{"compound": "zinc-blende InP", "space_group": "F-43m, No. 216", "system": "complex formed by a substitutional magnesium impurity at the indium site and a substitutional silicon impurity at the indium site, charge 0, Cs symmetry, local vibrational mode: the 11th highest of 12 found about its light atoms, in a phonon gap", "method": "DFT (r2SCAN)", "remark": "further local modes may be missing", "kinetic energy distribution (KED) fraction for the Mg atom in the defect": 0.23, "kinetic energy fraction of the mode localized on the larger contributor of the 2 P neighbors at 2.51 Å from the defect Mg": 0.10, "kinetic energy distribution (KED) fraction for the Si atom in the defect": 0.07, "fraction of the mode's kinetic energy on a nearby In atom": 0.07, "lesser of the fractional contributions to the mode kinetic energy from the 2 P neighbours 2.51 Å away from the Mg of the defect": 0.07, "kinetic energy fraction of the mode localized on the larger contributor of the 2 P neighbors at 2.32 Å from the defect Si": 0.06}